Computed values

With HSE06, we obtain for FeNiZn (No. 107) a computed energy gap of 0.00 eV.
With r2SCAN+rVV10, we obtain for K3SiPo3 (C2/m) an atomic volume of 38.8 A^3/atom.
With r2SCAN, we obtain for Zr3Pt4Zn2 (No. 12) a number of electrons in occupied 4d states per Zr atom of 3.0, a barycentre of the filled part of the Zr 4d band referenced to the Fermi energy of -2.98 eV, a number of electrons in occupied 5d states per Pt atom of 9.0, a barycentre of the filled part of the Pt 5d band referenced to the Fermi energy of -3.82 eV, a number of electrons in occupied 3d states per Zn atom of 10 and a barycentre of the filled part of the Zn 3d band referenced to the Fermi energy of -7.54 eV.
With r2SCAN+rVV10, we obtain for Cu3TaTe3Se (R3m) an energy separation ΔE to the next valence band of 0.13 eV.
Calculations on Cu2GeF8 (No. 12) with r2SCAN+U+rVV10 yield a largest local spin moment inside an integration sphere of 0.79 μB.
Calculations on PbPdF4 (No. 140) with r2SCAN yield an energy separation ΔE to the next valence band of 0.00 eV.
Calculations on ScZrTe (P4/nmm) with HSE06 yield a computed energy gap of 0.00 eV.
With r2SCAN+rVV10, we obtain for Rb3ZnBr5 (No. 62) a hydrostatic pressure coefficient of the energy gap of 67.0 meV/GPa, a computed band-gap deformation potential dE_g/d ln V of -1.06 eV, a computed dE_g^dir/d ln V of -1.06 eV and a bulk modulus −V(∂P/∂V) of 15.7 GPa.
Calculations on the 119Sn Mössbauer spectrum of ZrPd15Sn4 (P4/mmm) with r2SCAN yield an average isomer shift relative to CaSnO3 or SnO2 of 1.71 mm/s.
Calculations on Ca3Br5Cl (No. 65) with r2SCAN+rVV10 yield an electron effective mass m* of 0.85 m₀.
Calculations on SrScBi (No. 139) with r2SCAN+rVV10 yield a reflection dip wavelength λ_dip of 730 nm and a reflectance at the dip of 24 %.
Calculations on Sn(AsO4)(OH) (No. 2) with r2SCAN yield a hole effective mass at 25° from [111] of 1.9 m₀, a hole effective mass at 9° from [1−1−1] of 3.3 m₀ and a hole effective mass at 10° from [1−11] of 4.2 m₀.
Calculations on SrAu3Si2 (No. 12) with r2SCAN yield an average Bader volume per Sr atom of 18.2 Å^3, an average Bader volume per Au atom of 23.6 Å^3 and an average Bader volume per Si atom of 15.9 Å^3.
Calculations on HfAg (No. 129) with r2SCAN yield a Hf 5d projected DOS at the Fermi level (states/eV per Hf atom) of 0.63 and an Ag 4d projected DOS at the Fermi level (states/eV per Ag atom) of 0.029.
With r2SCAN, we obtain for SrCuScTeS2 (No. 63) a m_e* (DOS) of 1.3 m₀, a N_c at 300 K of 3.8e+19 cm^-3, an energy of the next conduction band above the lowest one of 0.15 eV, a m_h of 0.46 m₀, a hole density-of-states effective mass of 1.5 m₀ and a hole effective density of states (Nv) at 300 K of 4.6e+19 cm^-3.
Calculations on Na2Hf2SnTe6 (No. 12) with r2SCAN+rVV10 yield a ΔE_f of -0.90 eV per atom.
With r2SCAN, we obtain for IrCuGa3 (No. 12) a number of electrons in occupied 5d states per Ir atom of 8.1, a barycentre of the filled part of the Ir 5d band referenced to the Fermi energy of -3.12 eV, a number of electrons in occupied 3d states per Cu atom of 9.7, a barycentre of the filled part of the Cu 3d band referenced to the Fermi energy of -3.78 eV, a number of electrons in occupied 4s states per Ga atom of 1.1 and a barycentre of the filled part of the Ga 4s band referenced to the Fermi energy of -7.13 eV.
With r2SCAN, we obtain for NbRuSn (No. 189) an atomic volume of 17.2 A^3/atom.
Calculations on C8H2Cu2N12O (No. 15) with r2SCAN+rVV10 yield a computed energy gap of 1.05 eV.
Calculations on FeScO3 (No. 62) with r2SCAN+U yield a m_e* (DOS) of 3.0 m₀, a N_c at 300 K of 1.3e+20 cm^-3, a separation between the lowest conduction band and the next one of the same spin of 0.05 eV, a m_h of 1.7 m₀, a hole density-of-states effective mass of 4.4 m₀ and a hole effective density of states (Nv) at 300 K of 2.3e+20 cm^-3.
With r2SCAN+rVV10, we obtain for AgSe (No. 63) a ΔE_f of -0.04 eV per atom.
Calculations on Sr2Ir3AgGa4 (No. 115) with r2SCAN yield an electric field gradient V_zz at Sr of -2.35 ×10²¹ V/m², an asymmetry parameter η of the Sr EFG tensor of 0.80, a Sr quadrupolar coupling magnitude of 17.4 MHz, a highest nuclear quadrupole resonance frequency of strontium of 2.74 MHz, an electric field gradient V_zz at Ag of 13.9 ×10²¹ V/m² and an asymmetry parameter η of the Ag EFG tensor of 0.00.
With r2SCAN, we obtain for Y2AgZn16 (No. 160) an average Bader volume per Y atom of 16.4 Å^3, an average Bader volume per Ag atom of 18.7 Å^3 and an average Bader volume per Zn atom of 15.3 Å^3.
Calculations on C16H14N2O10 (No. 2) with r2SCAN+rVV10 shifted to the HSE06 gap yield a n(589 nm) at 28° from the b axis of 1.55, a refractive index at 589 nm at 15° to the c axis of 1.87 and a principal refractive index at 589 nm (41° from a) of 2.17.